First-principles data

[GGA-PBEsol] MgZnCd2F8 [Immm]: formation energy per atom = -2.52 eV/atom